{"compound": "B6O18Sr7Zr", "space_group": "No. 148", "system": "Nb substitutional on Zr", "method": "r2SCAN with HSE06 band edges", "zero phonon line (hole capture at charge 0) [eV]": 3.54, "relaxation energy (hole capture at charge 0) [eV]": 1.23, "mean phonon energy (hole capture at charge 0) [meV]": 84, "lower bound on the Huang Rhys factor (hole capture at charge 0)": 14.6, "classical barrier to nonradiative capture (hole capture at charge 0) [eV]": 1.08, "emission peak if radiative (hole capture at charge 0) [eV]": 2.31}
{"compound": "GeSSe", "space_group": "No. 14", "method": "r2SCAN+SOC", "undoped Seebeck coefficient (900 K) [μV/K]": -528}